Computed values

- MoGaOF₂ (P4/mmm): r2SCAN (remark: doubtful) magnetization M 0.23 μB per atom
- BaSrCaFeO₆ (F4̄3m): OFR2 magnetization M 0.40 μB per atom
- Fe₇Sn (I4/mmm): PBEsol magnetization M 1.96 μB per atom
- SbCr₂AlO₆ (R3): WC magnetization M 0.60 μB per atom
- Sr₂LaRuO₆ (P1̄): r2SCAN magnetization M 0.30 μB per atom
- SrMnWO₆ (P312): PBEsol+SOC magnetization M 0.33 μB per atom
- B2 cobalt monosilicide, antiferromagnetic order between adjacent (110) planes: WC magnetization M 0.00 μB per atom
- Sr₂NiSeO₆ (I4/m): PBEsol (remark: not the ground state) magnetization M 0.20 μB per atom
- CrTi₂NbN₄ (C2/m): BLYP magnetization M 0.12 μB per atom
- HfTa₂VO₈ (C222): HSE06 magnetization M 0.25 μB per atom
- Co4PdPt3 (Cm), +1.5% shear strain between [100] and [010]: SOGGA magnetization M 1.13 μB per atom
- NaLi₂CrO₄ (I4̄2m): LDA+U magnetization M 0.12 μB per atom